{"compound": "thermal ALD of Rh on Rh(111) from Rh(EtCp)(cod), then O2, then CH3OH", "system": "doses: 10 Pa for 2 s then 100 Pa for 10 s then 100 Pa for 10 s, with 5 s purges, cod: 1,5-cyclooctadiene", "method": "a mean-field microkinetic model on rev-vdW-DF2 (worse than guessing on published processes)", "remark": "this model missed its lab check; the model has no sink for the precursor's carbon, so any that stays limits growth; no sign that the precursor is stable; rests on which adsorbates are assumed to crowd each other; the precursor may go on decomposing, so the real window may end far lower; the film may be impure", "atomic layer deposition window, upper temperature (scanned 50–400 °C) [°C]": 400}
{"compound": "thermal atomic layer deposition of Ru on Ru(0001) using Ru(EtCp)2 and HCOOH", "system": "doses: 10 Pa for 2 s then 100 Pa for 10 s, with 5 s purges", "method": "a mean-field microkinetic model on optB88-vdW//rev-vdW-DF2 (worse than guessing on published processes)", "remark": "this model missed its lab check; the model has no sink for the precursor's carbon, so any that stays limits growth; no sign that the precursor is stable", "atomic layer deposition window, upper temperature (scanned 50–400 °C) [°C]": 400}
{"compound": "thermal (plasma-free) ALD of Mo on the (321) face of molybdenum with each Mo((CH3)3CN)2(N(CH3)2)2 dose followed by a dose of H2O", "system": "doses: 10 Pa for 2 s then 100 Pa for 10 s, with 5 s purges", "method": "a mean-field microkinetic model on r2SCAN+rVV10//rev-vdW-DF2 (worse than guessing on published processes)", "remark": "this model missed its lab check; every site acts as a step edge in the model; the model has no sink for the precursor's carbon, so any that stays limits growth; no sign that the precursor is stable; saturation is unsure, as dense layers rebuild the surface", "atomic layer deposition window, upper temperature (scanned 50–400 °C) [°C]": 400}
{"compound": "Ir deposited on Ir(111) by thermal ALD with alternating Ir(MeCp)(CHD) and H2O2 pulses", "system": "doses: 10 Pa for 2 s then 100 Pa for 10 s, with 5 s purges, chd: 1,3-cyclohexadiene", "method": "a mean-field microkinetic model on rev-vdW-DF2 (worse than guessing on published processes)", "remark": "this model missed its lab check; the model has no sink for the precursor's carbon, so any that stays limits growth; no sign that the precursor is stable; rests on which adsorbates are assumed to crowd each other; the precursor may go on decomposing, so the real window may end far lower; the film may be impure; near this end, the outcome rests on a by-product's vapour pressure, which is very unsure", "atomic layer deposition window, upper temperature (scanned 50–400 °C) [°C]": 350}
{"compound": "thermally driven ALD of RuSi (pulse order: RuCl4, Si2H6) on the CsCl-type RuSi(110) surface terminated by ruthenium and silicon", "system": "doses: 10 Pa for 2 s then 100 Pa for 10 s, with 5 s purges", "method": "a mean-field microkinetic model on r2SCAN+rVV10//rev-vdW-DF2 (worse than guessing on published processes)", "remark": "this model missed its lab check; growth from the precursor alone may be false; some by-products' volatility is assumed; the precursor may be bound too weakly, as this method favours another spin", "atomic layer deposition window, upper temperature (scanned 50–400 °C) [°C]": 125}
{"compound": "thermal ALD of PtSi on Si-terminated PtSi(011) (b < a < c setting) using PtF6 followed by SiH3CH3", "system": "doses: 10 Pa for 2 s then 100 Pa for 10 s, with 5 s purges", "method": "a mean-field microkinetic model on r2SCAN+rVV10//rev-vdW-DF2 (worse than guessing on published processes)", "remark": "this model missed its lab check; some by-products' volatility is assumed; saturation is unsure, as dense layers rebuild the surface; a dose's limit may be the assumed depth at some temperatures", "atomic layer deposition window, upper temperature (scanned 50–400 °C) [°C]": 400}